First-principles data

compound	case	method	remark	electric quadrupole coupling constant C_Q of the O-17 nucleus [MHz]
low-density a-InGaZnO₄ (ρ = 5.53 g/cm³)	O atom (bonded to 3 In and 1 Zn; 3.64 Å from the defect) at an O vacancy holding one H (charge +1; as H on metal; the missing O was bonded to 3 In and 1 Zn; nearest metals In at 1.8 Å, In at 2.5 Å, In at 2.8 Å, In at 2.9 Å and Zn at 3.0 Å)	LAK on r2SCAN geometries	such values missed their lab check; a learned potential made the glass	2.34